DFT results

compound; symmetry; system; method; result
PaHBr₂; P6₃/mmc; -; HSE06 hybrid DFT; calculated smallest direct gap 0.21 eV
ScZr4Zn5; P4/mmm; -; r2SCAN meta-GGA; ρλ product along the least favorable axis 34.8 ×10⁻¹⁶ Ω m²
ScCu₂Zn; Fm-3m; -; r2SCAN meta-GGA; "real relative permittivity (n² − k²) at 633 nm -10; Im(ε) at 633 nm 8.3"
CsCrOsO₆; P312; -; r2SCAN shifted to the HSE06 gap; "long-wavelength refractive index 2.77; ion-clamped dielectric constant 7.68; refractive index at 589 nm 2.02; zero-frequency electronic birefringence Δn(0) 0.953; birefringence (λ = 589 nm) 1.035; direct optical absorption onset E_onset at 1 μm⁻¹ 1.25 eV"
RaLa₂ZnS₅; I4/mcm; -; r2SCAN+rVV10; "in-plane (ab) hole effective mass 0.84 m0; hole effective mass along the c axis 0.85 m0"
Mg₃AuZn; Imma; -; r2SCAN meta-GGA; "absorption cross section per unit volume of a small sphere in water from 400 to 700 nm 13 μm²/μm³; absorption cross section per unit volume of a small sphere in water from 700 to 1350 nm 3.4 μm²/μm³"
Cs₂KBi₂Br₉; P-3m1; -; r2SCAN+rVV10; "in-plane (ab) hole effective mass 2.0 m0; hole effective mass along the c axis 0.74 m0"
BaAgSb; I4₁md; -; r2SCAN+rVV10; "E_above_hull 48 meV atom⁻¹; cohesion energy 3.61 eV per atom; density 6.45 g/cc; formation energy with SOC -0.878 eV per atom"
VCuSi; Pnma; -; r2SCAN meta-GGA; "V_zz(V) 1.12 ×10²¹ V/m²; EFG asymmetry parameter η at the V site 0.55; magnitude of e²qQ/h at the V site 1.41 MHz; highest zero-field quadrupole resonance frequency of the V nuclei 0.292 MHz; V_zz(Cu) -1.01 ×10²¹ V/m²; EFG asymmetry parameter η at the Cu site 0.01"
C₂₄H₁₆Cd₂N₁₄O₆; P-1; -; r2SCAN+rVV10; "C24 -0.7 GPa; C25 0.1 GPa; C26 -9.1 GPa; C34 -2.9 GPa; C35 1.0 GPa; C36 1.7 GPa"
BaRhAs₂; Cmcm; -; r2SCAN meta-GGA; "V_zz(Ba) 1.32 ×10²¹ V/m²; EFG asymmetry parameter η at the Ba site 0.07; magnitude of e²qQ/h at the Ba site 7.50 MHz; highest zero-field quadrupole resonance frequency of the Ba nuclei 3.76 MHz; V_zz(Rh) 4.00 ×10²¹ V/m²; EFG asymmetry parameter η at the Rh site 0.68"
β-CsCoO₂; -; -; r2SCAN+U; cell volume per atom 19.3 Å³ per atom
KGaOS; Pmc2₁; -; r2SCAN meta-GGA; "number of electrons in occupied 2p states per O atom 5.0; occupied O 2p band center relative to the valence band maximum -2.13 eV; number of electrons in occupied 3p states per S atom 4.8; occupied S 3p band center relative to the valence band maximum -1.35 eV"
ZrAsSe; P4/nmm; -; r2SCAN meta-GGA; "V_zz(Zr) -3.76 ×10²¹ V/m²; EFG asymmetry parameter η at the Zr site 0.00; magnitude of e²qQ/h at the Zr site 16.0 MHz; highest zero-field quadrupole resonance frequency of the Zr nuclei 4.80 MHz; V_zz(As) -17.4 ×10²¹ V/m²; EFG asymmetry parameter η at the As site 0.00"
MgNiZn₂; I4/mmm; -; r2SCAN meta-GGA; cell volume per atom 13.6 Å³ per atom
GdAuAl4Ge2; R-3m; -; r2SCAN meta-GGA; "shear modulus of elasticity 53.5 GPa; Young's modulus 134 GPa; Poisson's ratio ν 0.25; density 6.33 g/cc; K 90.4 GPa; A_U 0.25"
Mg2SnF6; P-31m; -; r2SCAN meta-GGA; "E_above_hull 66 meV atom⁻¹; cohesion energy 4.62 eV per atom; density 3.83 g/cc; formation energy with SOC -3.288 eV per atom"
LaAu₅In; P4/nmm; -; r2SCAN meta-GGA; cell volume per atom 20.6 Å³ per atom
Sc₂MgHf₂; R-3m; -; r2SCAN meta-GGA; "N_3d(E_F) of Sc in states/(eV·Sc atom) 0.90; N_5d(E_F) of Hf in states/(eV·Hf atom) 0.88"
K₄Si₂₃ clathrate; -; -; r2SCAN meta-GGA; N_3p(E_F) of Si in states/(eV·Si atom) 0.29
La₄Ge₂Sb; I-42d; -; r2SCAN meta-GGA; "number of electrons in occupied 4p states per Ge atom 3.0; E_F-referenced center of mass of the occupied Ge 4p partial DOS -1.58 eV; number of electrons in occupied 5s states per Sb atom 1.5; E_F-referenced center of mass of the occupied Sb 5s partial DOS -9.36 eV; number of electrons in occupied 5p states per Sb atom 3.7; E_F-referenced center of mass of the occupied Sb 5p partial DOS -2.62 eV"
NiRuRh2; Pmmm; 99Ru Mössbauer spectrum; r2SCAN meta-GGA; "Ru Mössbauer isomer shift with respect to ruthenium metal -0.02 mm/s; Ru quadrupole coupling constant 0.09 mm/s; V_zz(Ru) 1.19 ×10²¹ V/m²; EFG asymmetry parameter η at the Ru site 0.35"
AgCuSO4; I-4; -; r2SCAN meta-GGA; calculated smallest direct gap 0.83 eV
La₈Rh₃Ir₂; C2/m; -; r2SCAN meta-GGA; formation energy from the elements -0.69 eV per atom